First-principles data

## SrRuTeO$_6$ [No. 149], uniaxial strain ε = -1.6% along [0001]
BEEF-vdW results
net magnetic moment μ: 0.22 μB per atom

## Sn2GePb7 [R3m]
HSE06 results
remark: doubtful: it includes the strain energy of another functional's geometry
ΔH$_f$: 0.23 eV atom⁻¹

## InGa$_2$Se$_2$ [No. 8], lattice fixed to that of InGa$_2$Te$_2$
PET-OMat-S (machine-learned potential) results
softest optical mode frequency at q = 0 (negative if unstable): 13.59 1/cm

## WPt$_3$Cu$_2$ [No. 123]
PET-OMAD-S (machine-learned potential) results
atomic volume: 13.9 A^3/atom

## ZnInGaTe$_4$ [No. 82]
WC results
ΔH$_f$: -0.33 eV atom⁻¹

## Ta4Co7Rh [P-1]
r2SCAN results
bulk modulus B: 257 GPa

## PdSnS2 [R-3m]
PBEsol results
remark: without LO-TO splitting
maximum zone-center phonon frequency (no LO-TO splitting): 227 1/cm

## Pd$_2$AgGa$_2$ [No. 164]
r2SCAN results
ΔH$_f$: -0.36 eV atom⁻¹

## ordered Al$_{0.5}$Ga$_{1.5}$Se$_3$ [No. 8]
r2SCAN results
static k value: 7.7

## AlN [No. 160], uniaxial strain ε = +0.8% along [0001]
r2SCAN results
mean lateral strain ε$_{lat}$: -0.121 %

## IrCu2Al [F-43m]
HSE12s results
softest optical mode frequency at q = 0 (negative if unstable): 144.4 1/cm

## BaMgInSn$_2$ [No. 119]
SevenNet-0 (machine-learned potential) results
Hill shear modulus: 7.81 GPa
modulus of elasticity (Hill average): 21.74 GPa
C$_{11}$: 46.34 GPa
C$_{12}$: 21.79 GPa
C$_{13}$: 29.22 GPa
C$_{33}$: 47.64 GPa